- Y3PtTeI2 in R3m, wavelength: 633, thickness: 10: r2SCAN minimum principal-axis plasma energy ħω_p,min 0.48 eV, ratio of the second-largest to the largest principal plasma energy 1, 633 nm reflectivity 21 %, plasmonic quality factor −ε$_{1}$/ε$_{2}$ at 633 nm 0.00, lightness in CIE L*a*b* colour space 45, CIELAB red–green component 17